nickel disilicide (#225), one excess Al atom, kick-out configuration on an Si site; RPBE + defect scattering theory (remark: not checked against measurements; the real crystal may never be dilute in its defects; less reliable, as a host atom has left its site); dilute-limit defect resistivity per at.% 21.9 μΩ cm per at.%
pentatitanium trisilicide (#193), one excess Ti atom, kick-out configuration on an Si site; PBEsol + defect scattering theory (remark: not checked against measurements; only the initial slope, as a whole at.% may add far less; less reliable, as a host atom has left its site); Δρ0,avg/c in the dilute limit 116 μΩ cm per at.%
CuAl (#12), H–vacancy complex (Hᵢ–V_Cu), Cu vacancy at the 4i site, nearest neighbor Al at 2.38 Å, β = 125°; LAK + defect scattering theory (remark: not checked against measurements); Δρ0,avg/c in the dilute limit 5.93 μΩ cm per at.%
nickel monosilicide (#62), P on Si's site near Si on Ni's site; LAK + defect scattering theory (remark: not checked against measurements); Δρ0,avg/c in the dilute limit 25.6 μΩ cm per at.%
Ni₂Al₃ (#164), N–vacancy complex (Nᵢ–V_Al), V_Al at Wyckoff 2d; r²SCAN + defect scattering theory (remark: not checked against measurements; only metastable, as the same atoms are lower as a pair); Δρ0,avg/c in the dilute limit 38.3 μΩ cm per at.%; a-axis residual resistivity per atomic percent in the dilute limit 30.1 μΩ cm per at.%; residual resistivity increase per at.% of defects along [001], dilute limit 54.6 μΩ cm per at.%
Al₂Ti (#65), O–vacancy complex (Oᵢ–V_Al), Al(4j) vacancy, axes chosen with b > a; RPBE + defect scattering theory (remark: not checked against measurements); Δρ0,avg/c in the dilute limit 40.3 μΩ cm per at.%
HfAl (#63), C–vacancy complex (Cᵢ–V_Al), in a hole beside the vacant site; RPBE + defect scattering theory (remark: not checked against measurements); Δρ0,avg/c in the dilute limit 32.5 μΩ cm per at.%
PtAl2 (Fm-3m), added C atom, having taken the site of one Pt, which it pushed off; PBEsol + defect scattering theory (remark: not checked against measurements; less reliable, as a host atom has left its site; another form has nearly the same energy); dilute-limit defect resistivity per at.% 17.4 μΩ cm per at.%